With r2SCAN molecular dynamics, we obtain for the recoil ejection of F from the surface of (111) surface of aluminum, initially bare, with 4.8 fluorine atoms added per square nanometer (0.83 nm² slab at 0 K, outermost F launched along the outward normal, 1 bond to substrate Al) (remark: not checked against measurements) a residual outward E$_k$ of escaped F (est., E$_{recoil}$ = 8.143 eV) of 0.22 eV and a residual outward E$_k$ of escaped F (est., E$_{recoil}$ = 10.14 eV) of 2.51 eV.